At the DFT-HSE06 level, CdZr3N (Pmmm) shows a bulk modulus K of 119 GPa.